Task: estimate the WC result for Al4CoIr2 (R-3m).
Answer: density of states within about 0.2 eV of the Fermi level 0.539 states/eV per atom